1. amorphous Ga12Si6Te59S23 (at.%): r²SCAN+D3 (remark: a learned potential made the glass) calculated bandgap energy with band tails omitted 1.08 eV
2. amorphous As42Te58: HSE (remark: a learned potential made the glass) calculated bandgap energy with band tails omitted 1.31 eV
3. amorphous Ge14Si10As11Se65 (at.%): r²SCAN+D3 (remark: a learned potential made the glass) calculated bandgap energy with band tails omitted 1.91 eV
4. amorphous Ga11Ge13.5Sb13Se62.5 (at.%): HSE (remark: a learned potential made the glass) calculated bandgap energy with band tails omitted 2.16 eV
5. amorphous Ge18Si9Sb9S64 (at.%): HSE (remark: a learned potential made the glass) calculated bandgap energy with band tails omitted 3.11 eV
6. amorphous Ge18As9Te59.9Se13.1 (at.%): r²SCAN+D3 (remark: a learned potential made the glass) calculated bandgap energy with band tails omitted 1.06 eV
7. amorphous Ga9Ge28Se63 (at.%): HSE (remark: a learned potential made the glass) calculated bandgap energy with band tails omitted 2.16 eV
8. amorphous Ge33As7Se60 (at.%): r²SCAN+D3 (remark: a learned potential made the glass) calculated bandgap energy with band tails omitted 1.67 eV
9. amorphous Si11.5As47Se41.5 (at.%): HSE (remark: a learned potential made the glass) calculated bandgap energy with band tails omitted 2.19 eV
10. amorphous Ge25Te41.2Se33.8 (at.%): HSE (remark: a learned potential made the glass) calculated bandgap energy with band tails omitted 1.60 eV
11. amorphous As14Si10Te76: HSE (remark: a learned potential made the glass) calculated bandgap energy with band tails omitted 1.39 eV
12. amorphous As22Se78 (at.%): HSE (remark: a learned potential made the glass) calculated bandgap energy with band tails omitted 2.23 eV